DFT results

| Compound | Symmetry | System | Method | Remark | Result |
|---|---|---|---|---|---|
| monoclinic HfO2 | - | oxygen self-interstitial, charge -1, spin 1/2, about C1 symmetry, nucleus: Hf with 7 O at 2.05 to 2.25 Å, 3.17 Å from the atom with the most spin | PBEsol on HSE06 geometries | this charge is never the stable one | spin-up minus spin-down electron count in the atom's Voronoi cell -0.003 electrons |
| diamond cubic Si | Fd-3m, cubic | cobalt at a substitutional site, charge -2, spin 3/2, about Td symmetry, nucleus: Si with 4 Si at 2.36 Å, 5.44 Å from the atom with the most spin, mean of 6 alike | PBEsol on HSE06 geometries | sensitive to the k-mesh | spin-up minus spin-down electron count in the atom's Voronoi cell 0.004 electrons |
| α-quartz SiO2 | P3221, trigonal | arsenic-arsenic pair (As_Si–As_Si), charge +1, spin 1/2, about C1 symmetry, nucleus: Si with 4 O at 1.61 to 1.64 Å, 3.19 Å from the atom with the most spin | r2SCAN on HSE06 geometries | this charge is never the stable one | spin-up minus spin-down electron count in the atom's Voronoi cell 0.008 electrons |
| beta-Si3N4 | P63/m | Al on Si's site, charge 0, spin 1/2, about Cs symmetry, nucleus: Si with 4 N at 1.72 to 1.77 Å, 1.77 Å from the atom with the most spin, mean of 2 alike | HSE06 | - | spin-up minus spin-down electron count in the atom's Voronoi cell 0.001 electrons; s-projected spin magnetization within the atom's PAW sphere -0.003 electrons; p-orbital spin population in the atom's PAW sphere -0.006 electrons; d-orbital spin population in the atom's PAW sphere 0.005 electrons |
| wurtzite GaN | P63mc | vacancy of N, charge 0, spin 1/2, about Cs symmetry, nucleus: N with 4 Ga at 1.94 to 1.95 Å, 3.82 Å from the atom with the most spin, mean of 2 alike | r2SCAN on HSE06 geometries | - | spin-up minus spin-down electron count in the atom's Voronoi cell 0.040 electrons |
| zinc-blende Si0.5Ge0.5 | F-43m, cubic | carbon interstitial, an ordered alloy, charge +1, spin 1/2, about C2v symmetry, nucleus: Si with 4 Ge at 2.39 to 2.40 Å, 9.17 Å from the atom with the most spin, mean of 4 alike | DD-PBE0 on HSE06 geometries | sensitive to the k-mesh | spin-up minus spin-down electron count in the atom's Voronoi cell 0.004 electrons |
| zinc-blende GaP | F-43m | vacancy of Ga, charge -1, spin 1, about C3v symmetry, nucleus: Ga with 4 P at 2.34 to 2.37 Å, 2.34 Å from the atom with the most spin, mean of 3 alike | r2SCAN on HSE06 geometries | - | spin-up minus spin-down electron count in the atom's Voronoi cell 0.004 electrons |
| monoclinic InGaZnO4 | P2/m, monoclinic | gallium-site silver, Ga and Zn ordered in rows, charge +1, spin 1/2, about Cs symmetry, nucleus: Ag with 5 O at 1.97 to 2.25 Å, part of the defect, 2.25 Å from the atom with the most spin | PBEsol on HSE06 geometries | - | spin-up minus spin-down electron count in the atom's Voronoi cell 0.134 electrons |
| sapphire (Al2O3) | - | aluminum-site iron, charge 0, spin 5/2, about C3 symmetry, nucleus: Al with 6 O at 1.85 to 1.98 Å, 3.47 Å from the atom with the most spin, mean of 3 alike | r2SCAN on HSE06 geometries | - | spin-up minus spin-down electron count in the atom's Voronoi cell 0.004 electrons |
| β-Ga2O3 | C2/m | interstitial C, charge +3, spin 1/2, about Cs symmetry, nucleus: Ga with 6 O at 1.87 to 2.16 Å, 2.56 Å from the atom with the most spin | PBEsol on HSE06 geometries | this charge is never the stable one | spin-up minus spin-down electron count in the atom's Voronoi cell 0.015 electrons |
| 4H-SiC | P63mc | Al on Si's site next to interstitial C, 4H polytype, charge 0, spin 1/2, on the quasi-cubic site of Si, about Cs symmetry, nucleus: Si with 4 C at 1.80 to 1.86 Å, 1.8 Å from the atom with the most spin, mean of 2 alike | r2SCAN on HSE06 geometries | - | spin-up minus spin-down electron count in the atom's Voronoi cell 0.054 electrons |
| monoclinic ZrO2 | P21/c, monoclinic | oxygen-site carbon, charge +3, spin 1/2, on the O site with 3 Zr at a mean 2.09 Å, about C1 symmetry, nucleus: C with 2 O at 1.38 to 1.39 Å and 3 Zr at 2.33 to 2.64 Å, part of the defect and with the most spin | r2SCAN on HSE06 geometries | - | spin-up minus spin-down electron count in the atom's Voronoi cell 0.511 electrons |
| sinoite (Si2N2O) | - | nitrogen on the oxygen site, charge +1, spin 1, about Cs symmetry, nucleus: Si with 1 O at 1.62 Å and 3 N at 1.71 to 1.74 Å, 4.17 Å from the atom with the most spin, mean of 2 alike | r2SCAN on HSE06 geometries | HSE06, which gave the structure, may spread the hole too far | spin-up minus spin-down electron count in the atom's Voronoi cell 0.003 electrons |
| cubic InP | F-43m, cubic | vacancy on the phosphorus sublattice, charge 0, spin 1/2, about D2d symmetry, nucleus: P with 4 In at 2.56 to 2.65 Å, 2.65 Å from the atom with the most spin, mean of 4 alike | HSE06 | this charge is never the stable one; a mean over unlike nuclei or directions | spin-up minus spin-down electron count in the atom's Voronoi cell -0.005 electrons; p-orbital spin population in the atom's PAW sphere -0.003 electrons |
| zinc-blende GaAs | - | gallium-site phosphorus, charge +1, spin 1/2, about C3v symmetry, nucleus: P with 4 As at 2.42 to 2.46 Å, part of the defect, 2.46 Å from the atom with the most spin | PBEsol on HSE06 geometries | - | spin-up minus spin-down electron count in the atom's Voronoi cell 0.110 electrons |
| C-type Y2O3 | - | oxygen-site fluorine, charge 0, spin 1/2, about C1 symmetry, nucleus: F with 4 Y at 2.33 to 2.60 Å, part of the defect, 2.6 Å from the atom with the most spin | PBEsol on HSE06 geometries | this charge is never the stable one | spin-up minus spin-down electron count in the atom's Voronoi cell 0.011 electrons |